According to PET-OMat-S (machine-learned potential), MgZnHg2SeTe3 in Aem2 has a volume of 32 Å³ per atom. At the PBEsol level, barium strontium manganese oxide (BaSrMnO4) in I4mm (remark: doubtful) shows a mean electron effective mass of 0.39 electron masses. According to PET-OMat-S (machine-learned potential), the Fe-Rh-Pd compound Fe4RhPd3 in P4/mmm has a shear modulus (Hill average) of 70.43 GPa, a Young's modulus (Hill average) of 181.3 GPa, an elastic constant C11 of 251.2 GPa, an elastic constant C12 of 32.58 GPa, an elastic constant C13 of 124.9 GPa and an elastic constant C33 of 228.3 GPa. At the SG4 level, cesium lithium rhodium fluoride (Cs2LiRhF6) in Fm-3m shows a mean electron effective mass of 2.53 electron masses. According to PBEsol, the Ta-Mn-Ni compound Ta5Mn4Ni in P4/mmm has a volume of 14 Å³ per atom. According to r²SCAN, the Re-Ni-Sn compound ReNiSn in P-43m has a density of states within about 0.4 eV of the Fermi level of 0.787 states/eV per atom, a spin polarisation near the Fermi level of 4.51 %, a largest spin moment on one atom of 1.070 μB and an energy relative to the F-43m order of 22.72 meV/atom. According to r²SCAN, the Fe-Ag-In compound FeAg12In3 in P4/mmm has a formation energy of 0.1 eV per atom. At the optB88-vdW level, calcium dicarbide (CaC2) in I4/mmm (biaxially strained by +3% in the (001) plane) shows a hole mass (harmonic mean over directions) of 2.447 m_e, an energy relative to the unstrained cell of 10.60 meV/atom and a mean in-plane stress, positive in tension of 3.307 GPa.